Calculated properties

baddeleyite-type hafnia, C-for-O substitution next to a S-for-O substitution (C_O–S_O), charge +1, spin 1/2, on the O site with 3 Hf at a mean 2.08 Å and the O site with 3 Hf at a mean 2.08 Å, about C1 symmetry, nucleus: O with 3 Hf at 2.04 to 2.16 Å, 3.93 Å from the atom with the most spin | hybrid DFT (HSE06) | integrated p spin density inside the atomic PAW sphere 0.016 electrons
boron nitride (BN) (#216), B antisite on the N site (B_N), charge 0, spin 1, about Cs symmetry, nucleus: N with 4 B at 1.54 to 1.58 Å, 2.57 Å from the atom with the most spin, mean of 2 alike | hybrid DFT (HSE06) (remark: the ground state is unsure) | integrated p spin density inside the atomic PAW sphere 0.035 electrons